Computed values

DFT (PBEsol) predicts that Zr₅HfC₃N₃ [P3m1] (in the HfNb₅C₃N₃ lattice) has a density of states within about 0.4 eV of the Fermi level of 0.244 states/eV per atom.
HISS predicts that Ti3Sn [Pm-3m] has a density of states within about 0.4 eV of the Fermi level of 0.780 states/eV per atom.
DFT (LDA) gives Mo₃HfS₅Te₃ [P3m1] a density of states within about 0.4 eV of the Fermi level of 0.294 states/eV per atom and a largest spin moment on one atom of 0.001 μB.
v2-sregTM predicts that Mg2Y6Ga3Si [I4mm] (-0.8% biaxial strain in the (001) plane) has a density of states within about 0.4 eV of the Fermi level of 0.645 states/eV per atom.
optB88-vdW gives Zr₄S₅Te₃ [P3m1] a density of states within about 0.4 eV of the Fermi level of 0.363 states/eV per atom.
rVV10 gives LaYBiTe [Cm] a density of states within about 0.4 eV of the Fermi level of 0.520 states/eV per atom.
DFT (LDA) predicts that SnInSb [P3m1] has a density of states within about 0.4 eV of the Fermi level of 0.388 states/eV per atom.
DFT (r2SCAN) predicts that AuCu₂Pt₆La₃ [C2/m] has a density of states within about 0.4 eV of the Fermi level of 0.261 states/eV per atom and a highest zone-centre vibration of the computed cell of 168.7 cm⁻¹.
DFT (r2SCAN) predicts that ZrHfY₄N₆ [C2/m] has a density of states within about 0.4 eV of the Fermi level of 0.186 states/eV per atom, a highest zone-centre vibration of the computed cell of 575.3 cm⁻¹ and an energy of mixing from Y2HfN3 and Y2ZrN3 in the Immm structure of -0.773 meV/atom.
hybrid DFT (HSE06) gives Mn₄Ni₃Co [Im3̄m] a density of states within about 0.4 eV of the Fermi level of 0.184 states/eV per atom, a spin polarisation near the Fermi level of 13.04 %, a highest zone-centre vibration of the computed cell of 289.1 cm⁻¹, a largest spin moment on one atom of 3.874 μB and an energy of mixing from NiMn and CoMn in the Pm-3m structure of -45.89 meV/atom.
optB88-vdW predicts that W₂NbB₆ [R3̄m] has a density of states within about 0.4 eV of the Fermi level of 0.372 states/eV per atom.
DFT (PBEsol) predicts that Nb₄Ti [Fmmm] has a density of states within about 0.4 eV of the Fermi level of 1.446 states/eV per atom.
MGGAC gives IrTaZrSi₂ [F222] a density of states within about 0.4 eV of the Fermi level of 0.806 states/eV per atom.
DFT (PBEsol) gives TaZrVO₆ [P4₂nm] a density of states within about 0.4 eV of the Fermi level of 0.376 states/eV per atom, a spin polarisation near the Fermi level of 99.61 % and a largest spin moment on one atom of 1.504 μB.
LDA+SOC predicts that Sn₈CoFe₃ [P422] (remark: doubtful) has a density of states within about 0.4 eV of the Fermi level of 0.756 states/eV per atom, a largest spin moment on one atom of 1.829 μB and a largest orbital moment on one atom, in size of 0.126 μB.
DFT (r2SCAN) predicts that CuPb2As3 [Cc] has a density of states within about 0.4 eV of the Fermi level of 0.217 states/eV per atom.